Simulation summary

| Formula | Space group | System | Method | Remark | Result |
|---|---|---|---|---|---|
| tetragonal VFe$_{6}$Ni$_{7}$ | P4/mmm | external pressure of 1.5 GPa | r2SCAN | - | DOS within ~0.4 eV of E$_{F}$ 0.660 states/eV per atom; spin polarisation near the Fermi level -42.25 %; highest spin moment of any atom 2.902 μ_B |
| tetragonal MgAg$_{4}$P$_{2}$ | P4$_{2}$/mnm | - | r2SCAN | doubtful | DOS within ~0.4 eV of E$_{F}$ 0.105 states/eV per atom |
| monoclinic TaMn$_{2}$S$_{6}$ | C2/m | ferromagnetic order | vdW-DF-cx | - | DOS within ~0.4 eV of E$_{F}$ 0.421 states/eV per atom; spin polarisation near the Fermi level -61.03 %; highest spin moment of any atom 2.624 μ_B |
| tetragonal Mn$_{3}$CoFe$_{6}$Ni$_{6}$ | I4mm | uniaxial [001] strain of +3% | HSE06 | - | DOS within ~0.4 eV of E$_{F}$ 0.281 states/eV per atom; spin polarisation near the Fermi level -35.29 %; highest spin moment of any atom 3.806 μ_B |